Task: estimate the DFT (PBEsol) result for ordered TiGe0.5Si1.5 (C2, monoclinic).
Answer: a 4.820 Å, b-axis length 8.268 Å, c 4.909 Å, theoretical density 4.922 g cm⁻³, mean nearest-neighbour distance 2.545 Å and lattice parameter β (conventional cell) 119.4 °

Q: What does PET-OMat-S (machine-learned potential) give for PtAu (R-3m, rhombohedral)?
A: The volume is 16.6 A^3/atom.

Task: estimate the DFT (r2SCAN) result for CsO (Immm, orthorhombic).
Answer: electron band mass 0.59 mₑ

Task: estimate the DFT-LDA result for the (100) surface plane of ordered Ta0.5Nb0.5N (Imm2, orthorhombic) (5.8 Å film).
Answer: mean nearest-neighbour distance 2.086 Å, geometric slab thickness excluding atomic radii 4.211 Å and closest atom–atom distance 2.023 Å

Task: estimate the r2SCAN+D3(BJ)-ATM result for the (100) surface plane of Hg2ZnTeS2 (Imm2, orthorhombic) (8.6 Å film).
Answer: ionization potential 5.74 eV

Q: What does DFT (PBEsol) give for the (11-20) surface plane of PdHfO3 (R-3, rhombohedral) (8.2 Å film) (remark: doubtful: the cells may differ in a second way, such as a distortion that only some of them made, so their differences needn't come from the stated change)?
A: The ionization potential is 5.86 eV.

Q: What does DFT (PBE) give for the (11-20) surface plane of α-Zr (6.5 Å film)?
A: The surface energy is 1.66 J/m².
Measurements on Zr (α (hcp), P63/mmc) find a mean surface energy of 1.9 J/m².

Q: What does DFT (PBE) give for the (010) surface plane of Cs3OCl (Pnma, orthorhombic) (6.7 Å film)?
A: The mean nearest-neighbour distance is 2.842 Å, the geometric slab thickness excluding atomic radii is 7.329 Å and the closest atom–atom distance is 2.574 Å.

Q: What does DFT (PBE) give for the (100) surface plane of ordered Hf0.25Ti0.75 (Imm2, orthorhombic) (4.5 Å film)?
A: The near-Fermi-level density of states (DOS, window half-width ≈ 0.2 eV) is 1.730 states/eV per atom.

Q: What does rSCAN give for Ta3Nb2VAsP5 (Cm, monoclinic)?
A: The near-Fermi-level density of states (DOS, window half-width ≈ 0.4 eV) is 0.235 states/eV per atom.

Q: What does HSE06@PBE give for the (10-10) surface plane of wurtzite MgTe (11.9 Å film)?
A: The theoretical smallest direct gap is 3.289 eV.
Measurements on bulk MgTe (β, wurtzite, P63mc) find a band gap of 3.49 eV (direct).

Q: What does PET-OMAD-S (machine-learned potential) give for Ta_{Ti}^0 in TiSiTaC3 (Imm2, orthorhombic) (30-atom cell, from the pure elements)?
A: The formation enthalpy is 0.59 eV.

Q: What does DFT (PBE) give for AuCu3-type ScIn3 (Pm-3m, cubic) (remark: doubtful)?
A: The near-Fermi-level density of states (DOS, window half-width ≈ 0.2 eV) is 0.514 states/eV per atom and the avg. Fermi velocity v_F is 5.759 10⁵ m/s.

Task: estimate the MACE-MPA-0 (machine-learned potential) result for DyLaRu6B4 (P6/mmm, hexagonal).
Answer: polycrystalline shear modulus in the Voigt-Reuss-Hill approximation 65.87 GPa, Young's modulus (Voigt–Reuss–Hill average) 176.3 GPa, elastic modulus C11 263.9 GPa, elastic modulus C12 154.1 GPa, elastic modulus C13 113.7 GPa and elastic modulus C33 351.9 GPa

Task: estimate the DFT (PBEsol) result for Bi_{Te} (next to 1 Cd and 3 Hg) in CdHg2Te3 (P3m1, trigonal) (1 in 12) (remark: doubtful).
Answer: total magnetic moment per cell 0.001 μB and largest single-site spin moment (m_max) 0.000 μB

Task: estimate the hybrid DFT (HSE06) result for Mn substituting for Zn in CdZnTe2 (P3m1) (1 in 9).
Answer: total magnetic moment per cell 5 μB and largest single-site spin moment (m_max) 4.474 μB